Computed values

NaLiBi2O6 (R3), on the lattice of NaLiNb2O6 by PBEsol => effective mass of electrons 0.45 mₑ
trigonal AlTaC₂ (aluminum tantalum carbide) (P3m1) by PBEsol => average volume per atom 11.8 Å³/atom
Ta2W2Ge3Si5 (Pm) by r2SCAN => cell parameter a 4.663 Å, unit cell dimension b 4.642 Å, c-axis lattice parameter 8.061 Å, density ρ 10.35 g/cm^3, mean NN distance 2.661 Å, angle between the a and c axes of the conventional cell 90.19 deg
rhombohedral intermetallic CoFe (R3̄m) by revPBE => net spin moment 2.06 μB/atom [experiment: CoFe (Pm-3m): saturation moment per atom 2.42 μB (ordered alloy)]